Calculated properties

crystal  symmetry  method  result
tetragonal AlPdHf<sub>4</sub>  I422, tetragonal  r²SCAN+rVV10  ρ 11.97 g cm⁻³; signed distance to the hull of all other phases (positive above) 71 meV atom⁻¹; cohesive energy of the solid 6.18 eV atom⁻¹; DOS at the Fermi level 0.93 per eV per atom
orthorhombic Pb<sub>2</sub>Li<sub>2</sub>Te<sub>3</sub>  Pnma, orthorhombic  r²SCAN+rVV10  ρ 6.34 g cm⁻³; cohesive energy of the solid 3.09 eV atom⁻¹